| compound | symmetry | theory | result |
|---|---|---|---|
| C3H6O2 | No. 14 | r2SCAN+rVV10 | electron mass (along b) 1.7 m_e; electron mass (at 6° from c) 1.9 m_e; electron mass (at 6° from the normal to the bc plane) 10 m_e |
| Tl2SrSnO6 | R3 | r2SCAN | distance to the next valence band 0.00 eV |